Calculated properties

[LDA] SnReS4 (Cm): E_form = -0.37 eV per atom
[rVV10] CoRh3O8 (#166): E_form = -0.83 eV per atom
[LDA] CsRb2MgBr5 (#71): E_form = -2.00 eV per atom
[LDA] Li2ZnGeSe4 (#121) (remark: doubtful: it includes the strain energy of another functional's geometry): E_form = -0.73 eV per atom